Calculated properties

HISS predicts that the tetragonal TaCrC2 (110) surface in P4/mmm, #123 (film 8.6 angstroms in thickness) has a mean density of states in a window of roughly ±0.2 eV centred on EF of 0.155 states/eV per atom, a spin polarisation in the vicinity of the Fermi level of 40.20 % and a highest spin moment of any atom of 2.542 μB.
DFT-PBEsol predicts that orthorhombic SnLa in Cmcm, #63 has a mean density of states in a window of roughly ±0.2 eV centred on EF of 0.825 states/eV per atom and an average band velocity magnitude at EF of 3.119 10⁵ m/s.
DFT-HSE06 predicts that a (010) surface slab of Co5Fe (roughly 10 angstroms thick) has a mean density of states in a window of roughly ±0.2 eV centred on EF of 0.339 states/eV per atom, a spin polarisation in the vicinity of the Fermi level of -59.13 % and a highest spin moment of any atom of 3.212 μB.
DFT-r2SCAN gives Rh5NiAl4 in P4/mmm a mean density of states in a window of roughly ±0.2 eV centred on EF of 0.338 states/eV per atom, a spin polarisation in the vicinity of the Fermi level of -46.64 % and a highest spin moment of any atom of 1.091 μB.
DFT-r2SCAN gives the orthorhombic NbW2TiO8 (010) surface in Cmm2, #35 (film 10.3 angstroms in thickness) a mean density of states in a window of roughly ±0.2 eV centred on EF of 0.408 states/eV per atom.
DFT-HSE06 predicts that the tetragonal PtCo2W (100) surface in I-4m2, #119 (film 7.3 angstroms in thickness) has a mean density of states in a window of roughly ±0.2 eV centred on EF of 0.358 states/eV per atom, a spin polarisation in the vicinity of the Fermi level of 43.92 % and a highest spin moment of any atom of 2.108 μB.
r2SCAN+SOC predicts that the orthorhombic Sn2Zn2La3 (100) surface in Immm, #71 (film 8.9 angstroms in thickness) has a mean density of states in a window of roughly ±0.2 eV centred on EF of 1.036 states/eV per atom.
DFT-PBEsol gives rhombohedral Ni2Co2Fe3 in R3m, #160 a mean density of states in a window of roughly ±0.2 eV centred on EF of 1.344 states/eV per atom, a spin polarisation in the vicinity of the Fermi level of -42.99 % and a highest spin moment of any atom of 2.401 μB.
DFT-PBEsol gives the rhombohedral BiCaBa2O6 (11-20) surface in R-3, #148 (film 9.2 angstroms in thickness) a mean density of states in a window of roughly ±0.2 eV centred on EF of 1.045 states/eV per atom.
DFT-PBEsol gives the (10-10) surface of IrNi in R-3m (5.3 Å film) a mean density of states in a window of roughly ±0.2 eV centred on EF of 1.757 states/eV per atom, a spin polarisation in the vicinity of the Fermi level of -11.17 % and a highest spin moment of any atom of 0.540 μB.
r2SCAN+SOC predicts that the monoclinic HfSc5N6 (010) surface in C2/m, #12 (film 4.7 angstroms in thickness) has a mean density of states in a window of roughly ±0.2 eV centred on EF of 0.223 states/eV per atom.
DFT-r2SCAN predicts that orthorhombic Sn4InSr in Immm, #71 has a mean density of states in a window of roughly ±0.2 eV centred on EF of 0.383 states/eV per atom.
DFT (LDA) predicts that the monoclinic BiSn2AgNi3 (010) surface in Cm, #8 (film 8.3 angstroms in thickness) has a mean density of states in a window of roughly ±0.2 eV centred on EF of 0.653 states/eV per atom.
SCAN+rVV10 predicts that rhombohedral SnSi8C in R3m, #160 (remark: doubtful) has a mean density of states in a window of roughly ±0.2 eV centred on EF of 0.108 states/eV per atom.
DFT-PBEsol gives TiV4Pt5 in P4/mmm a mean density of states in a window of roughly ±0.2 eV centred on EF of 0.748 states/eV per atom.
r2SCAN+rVV10 gives the (001) surface of Ni4Au3 in I4/mmm (12.1 Å film) a mean density of states in a window of roughly ±0.2 eV centred on EF of 0.807 states/eV per atom, a spin polarisation in the vicinity of the Fermi level of -65.05 % and a highest spin moment of any atom of 0.815 μB.
DFT-HSE06 gives a (100) surface slab of IrZrSi (roughly 13 angstroms thick) a mean density of states in a window of roughly ±0.2 eV centred on EF of 0.491 states/eV per atom.
DFT-PBEsol gives Hf2MoPd in Fm-3m a mean density of states in a window of roughly ±0.2 eV centred on EF of 0.401 states/eV per atom, an average band velocity magnitude at EF of 4.501 10⁵ m/s, a shear modulus (VRH average) of 77.14 GPa, a modulus of elasticity (Hill average) of 202.0 GPa, an elastic tensor component C11 of 285.1 GPa and an elastic tensor component C12 of 122.3 GPa.
DFT-r2SCAN predicts that trigonal Zn2Cu2MgSr in P-3m1, #164 has a mean density of states in a window of roughly ±0.2 eV centred on EF of 0.428 states/eV per atom.
BEEF-vdW gives the (100) surface of TaB2 in I41/amd (6.4 Å film) a mean density of states in a window of roughly ±0.2 eV centred on EF of 0.211 states/eV per atom.
r2SCAN+D3(BJ)-ATM+SOC predicts that the (001) surface of Ir5Rh4 in Immm (17.1 Å film) has a mean density of states in a window of roughly ±0.2 eV centred on EF of 1.089 states/eV per atom.
DFT-PBEsol predicts that the cubic NbGe (001) surface in P2_13, #198 (film 7.6 angstroms in thickness) has a mean density of states in a window of roughly ±0.2 eV centred on EF of 0.608 states/eV per atom.
DFT-r2SCAN predicts that the tetragonal FeTi4 (100) surface in I4/m, #87 (film 14.1 angstroms in thickness) has a mean density of states in a window of roughly ±0.2 eV centred on EF of 1.081 states/eV per atom.
DFT-HSE06 predicts that the orthorhombic FeSc3C4 (010) surface in Immm, #71 (film 6.5 angstroms in thickness) has a mean density of states in a window of roughly ±0.2 eV centred on EF of 0.255 states/eV per atom, a spin polarisation in the vicinity of the Fermi level of 3.48 % and a highest spin moment of any atom of 2.982 μB.
DFT-r2SCAN gives orthorhombic Zr3HfN2 in Amm2, #38 a mean density of states in a window of roughly ±0.2 eV centred on EF of 0.425 states/eV per atom.
OFR2 predicts that trigonal Pt2Nb3Ti4 in P-3m1, #164 has a mean density of states in a window of roughly ±0.2 eV centred on EF of 0.608 states/eV per atom.
DFT-HSE06 predicts that MoCo2Al in Fm-3m has a mean density of states in a window of roughly ±0.2 eV centred on EF of 0.322 states/eV per atom, a spin polarisation in the vicinity of the Fermi level of 96.74 % and a highest spin moment of any atom of 1.535 μB.
DFT-r2SCAN predicts that orthorhombic InAuPt2La3Mg2 in Amm2, #38 has a mean density of states in a window of roughly ±0.2 eV centred on EF of 0.675 states/eV per atom.
DFT-HSE06 predicts that the cubic RuNbTa2 (110) surface in Fm-3m, #225 (film 9.0 angstroms in thickness) has a mean density of states in a window of roughly ±0.2 eV centred on EF of 0.641 states/eV per atom.
BEEF-vdW gives the trigonal Cu4NiCo (11-20) surface in P3m1, #156 (film 7.5 angstroms in thickness) a mean density of states in a window of roughly ±0.2 eV centred on EF of 0.712 states/eV per atom, a spin polarisation in the vicinity of the Fermi level of -56.30 % and a highest spin moment of any atom of 1.827 μB.
r2SCAN+D3(BJ)+SOC gives monoclinic Ge2Si5C in Cm, #8 a mean density of states in a window of roughly ±0.2 eV centred on EF of 0.027 states/eV per atom.
rVV10 predicts that a sheet of HfSnSSe3 in Pm (2 layers) has a mean density of states in a window of roughly ±0.2 eV centred on EF of 0.176 states/eV per atom.